PET-OMat-S (machine-learned potential) gives CrCo2Zn in Fm-3m a Voigt–Reuss–Hill shear modulus of 65.45 GPa, a modulus of elasticity (Hill average) of 176.8 GPa, a c11 of 312.8 GPa, a c12 of 102.8 GPa, a c13 of 174.9 GPa and a c33 of 238.6 GPa. PET-OMat-S (machine-learned potential) gives Au2Nb2TaHf3 in I4mm, No. 107 a Voigt–Reuss–Hill shear modulus of 43.96 GPa, a modulus of elasticity (Hill average) of 119.4 GPa, a maximum phonon frequency at Γ (simulation cell) of 191.5 cm⁻¹, an excess enthalpy over a mechanical mixture of P4/mmm Ta2NbAu and P4/mmm Hf2NbAu of -9.169 meV per atom, a Poisson's ratio ν_H in the Hill approximation of 0.358 and a longitudinal wave velocity of the polycrystalline aggregate of 3.777 km s⁻¹.